First-principles data

## Li2TaSbO6 [P4/m]
DFT-PBE results
mean electron mass: 0.35 m_e

## α-BiNbO₄, strained +3% in shear between [100] and [010]
WC results
mean electron mass: 0.93 m_e

## TaNb₃N₄ [#25], +3% [010] uniaxial strain, lateral dimensions fixed
SCAN results
remark: doubtful
mean electron mass: 0.31 m_e

## Pb₂BiNbO₆ [#25]
DFT-PBEsol results
mean electron mass: 0.53 m_e

## Sr₂SeSO₂ [#160]
AM05 results
mean electron mass: 0.62 m_e

## GaAlAsSb [#160]
DFT-PBEsol results
mean electron mass: 0.08 m_e

## SnGeSiS6 [Cc], at 1 GPa
DFT-PBE results
mean electron mass: 0.54 m_e

## cubic perovskite CsCdF3 [Pm-3m], +1.2% uniaxial strain along [001]
GLLB-SC results
mean electron mass: 0.48 m_e

## GaP
TASK results
mean electron mass: 0.30 m_e
measured: electron mass = 0.25 m_e (n-type, cyclotron mass, B along [100], pulsed-field cyclotron resonance)

## Y₂ScGaN₄ [#166], under uniaxial strain of -4.5% in the [11̄00] direction
DFT-r2SCAN results
remark: doubtful
mean electron mass: 0.41 m_e

## WMoS₂Se₂ [#156]
WC results
mean electron mass: 0.53 m_e

## NaI [#225], (111) biaxial strain, ε∥ = +1%, ε⊥ = 0
TPSS results
mean electron mass: 0.28 m_e

## InGaAlN₃ [#9]
PBE+D3(BJ) results
mean electron mass: 0.19 m_e

## Sc₃AlO₆ [#146]
DFT-PBE results
remark: doubtful
mean electron mass: 2.70 m_e

## BiInGa₂O₆ [#164]
WC results
mean electron mass: 0.24 m_e

## LiGaS₂ [#29]
DFT-PBEsol results
mean electron mass: 0.35 m_e

## ScCdInO₄ [#160]
DFT-r2SCAN results
mean electron mass: 0.28 m_e

## Mg2CdSnO4 [Pm]
DFT (LDA) results
mean electron mass: 0.64 m_e

## BiPb₂TaO₆ [#25]
DFT-PBE results
mean electron mass: 0.58 m_e

## Mg₄AlNbO₈ [#82], strained +3.38% in shear between [001] and [100]
DFT-PBE results
mean electron mass: 0.43 m_e

## GeSnI₄, isolated sheet, under an in-plane biaxial strain of +0.75%
PBEsol+D3 results
mean electron mass: 0.26 m_e

## Ga3AlO6 [Cm], +1.2% uniaxial strain along [100]
DFT-PBEsol results
mean electron mass: 0.27 m_e

## Hf₂TiSnS₈, isolated sheet, uniaxially strained in-plane by +1.5%, normal to a shortest lattice vector
DFT-PBEsol results
remark: doubtful: the differences between the cells may be largely numerical noise or rounding
mean electron mass: 0.35 m_e

## GaScBN3 [P3m1], on the lattice of GaAlBN3
DFT-PBE results
mean electron mass: 0.85 m_e

## CsTlPb₂F₆ [#146]
mBJ results
mean electron mass: 0.88 m_e

## SiGe5N8 [Pm], -3% biaxial strain in the (010) plane, other dimensions held
PBE+D3(BJ) results
mean electron mass: 0.34 m_e

## La₄HfZr₂O₁₂ [#148], under uniaxial strain of +1% in the [112̄0] direction
DFT-PBEsol results
mean electron mass: 1.36 m_e

## Cu₃In₂AlO₆ [#12], (010)-plane biaxial strain: +1.5%
DFT-PBE results
mean electron mass: 0.51 m_e

## Zn₂SnSiO₆ [#146], (112̄0)-plane biaxial strain: +2%
DFT-PBEsol results
mean electron mass: 0.23 m_e

## SiSn [#160], (0001)-plane biaxial strain: -2%
DFT-PBEsol results
remark: doubtful
mean electron mass: 0.22 m_e

## Sc₃In₂AlN₆ [#156], (0001)-plane biaxial strain: +0.75%
DFT-PBEsol results
mean electron mass: 0.38 m_e

## K3AgCr2O8 [P-3m1], +3.38% shear strain between [0001] and [1-100]
DFT-PBE results
remark: doubtful
mean electron mass: 6.67 m_e